At the GW (G0W0@PBE) level, cristobalite-like BPO4 shows a calculated smallest direct gap of 10.70 eV.
At the DFT-r2SCAN level, Hf8C3N3 (No. 12) (biaxially strained by +2% in the (001) plane) shows a longest distance from Hf to its first shell of neighbours of 2.362 Å and a strain normal to the (001) plane of -1.429 %.
According to DFT-PBEsol, ordered Sc0.125Ga0.125Al0.75N (No. 12) has an energy of formation of -1.28 eV per atom.
According to PBE+D3(BJ), ZrSSe (No. 156) (constrained to the SnSSe lattice) has a shear modulus (Hill average) of 21.40 GPa, a Young's modulus (Hill average) of 52.94 GPa, an elastic constant C11 of 111.9 GPa, an elastic constant C12 of 20.79 GPa and an elastic constant C13 of 9.73 GPa.